First-principles data

Task: estimate the RPBE//rev-vdW-DF2 result for the dissociation of adsorbed CH2OH into adsorbed CH2 and OH on the Si-terminated C54 TiSi2(111) surface.
Answer: ETS − EIS, with the adsorbed reactant as initial state 0.71 eV

Q: What does PBEsol ΔSCF on HSE06 geometries give for an Al atom (bonded to 4 O at 1.78 to 1.88 Å; 2.0 Å from the defect's centre; 4.9 Å into the amorphous Al2O3 from the interface at the Ga face (0001) of Al0.25Ga0.75N) at an O vacancy (charge 0; 3.9 Å into the amorphous Al2O3 from the interface at the N face (000-1) of Al0.25Ga0.75N) in a stack of Al2O3 on Al0.25Ga0.75N(0001) (remark: atoms' shifts narrowly missed their lab check; one small model of the interface; the glass has partly ordered; the frozen core made Al's shifts 12% off in test molecules; includes this model's interface dipole)?
A: The Al 2p XPS chemical shift relative to the average binding energy inside defect-free Al0.25Ga0.75N is 0.60 eV, the initial-state contribution to the Al 2p core-level shift relative to the mean line position inside defect-free Al0.25Ga0.75N is 0.27 eV and the total Al 2p BE shift minus its initial-state part (ref. mean line inside defect-free Al0.25Ga0.75N) is 0.33 eV.

Q: What does transition-state theory on PBEsol with r²SCAN+rVV10's prefactor give for a single Au adatom on Al(111) (remark: the same calculation in r2SCAN+rVV10 missed its lab check on barriers; the prefactor is assumed, and may be tenfold off)?
A: The exchange rate per path with a surface atom at 25 °C is 740 s⁻¹, the exchange rate per path with a surface atom at 100 °C is 54000 s⁻¹, the exchange rate per path with a surface atom at 250 °C is 7.3e+06 s⁻¹ and the exchange rate per path with a surface atom at 400 °C is 1.1e+08 s⁻¹.

Task: estimate the r²SCAN on r²SCAN+rVV10 geometries result for the reaction P-O + HF → P-F + H-O of one molecule with one P-O bond in glassy phosphosilicate network of composition Si32P4O74 with 0.125 P atoms per Si (at the bond site of the lowest-energy saddle point identified) (remark: barely checked against measurements; the glass is a bond-switching model; probably about 0.2 eV too low, to judge by coupled cluster on molecules; a higher saddle may lie on the way; the molecule is no longer intact at the start; the H passes by way of another atom).
Answer: energy barrier relative to the most stable pre-reaction complex at the bond 0.76 eV

Task: estimate the optB88-vdW//rev-vdW-DF2 result for *CH3C(CH2)CHC(CH2)CH2 + *O → *CH3C(CH)CHC(CH2)CH2 + *OH on Ru(10-15) (remark: not checked against measurements).
Answer: ΔE_rxn (species adsorbed separately) 0.46 eV

Q: What does HSE06-D3(BJ)//r²SCAN+rVV10 give for the reaction O-H* + Ru(EtCp)2 → O-Ru(EtCp)* + EtCpH (Ru(EtCp)2 = bis(ethylcyclopentadienyl)ruthenium) at a full inhibitor layer of acetylacetone (enol) (bound by Hacac + OH* → C5H7O2* + H2O; 3.0 per nm²) on hydroxylated monoclinic ZrO2(-111), with 4.5 bridging OH per nm² (1.33 nm² cell) (remark: not checked against measurements; from a constrained structure, not a true saddle)?
A: The ΔE‡ relative to the separated reactants is 5.03 eV, the activation barrier relative to the adsorbed state is 5.73 eV and the transition-state energy difference between the inhibited and uninhibited surfaces (inhibited − uninhibited, each at its best site) is 4.25 eV.

Task: estimate the r²SCAN+rVV10//rev-vdW-DF2 result for AlH2(N(CH3)3)(ads) → AlH(N(CH3)3)(ads) + H(ads) on Ni(111) (remark: the same calculation in rev-vdW-DF2 missed its lab check).
Answer: ETS − EIS, with the adsorbed reactant as initial state 0.06 eV

Q: What does r²SCAN ΔSCF on r²SCAN+rVV10 geometries give for a Zr atom (bonded to 4 N) of gaseous tetrakis(ethylmethylamido)zirconium (Zr(NEtMe)4) (single molecule in vacuum) (remark: its lab check passed, but lacked some of these elements; its calibration, in a metal, may not carry over; less sure for a transition metal in a compound)?
A: The Zr 3d5/2 XPS binding energy on the vacuum scale with single-line experimental calibration is 185.15 eV.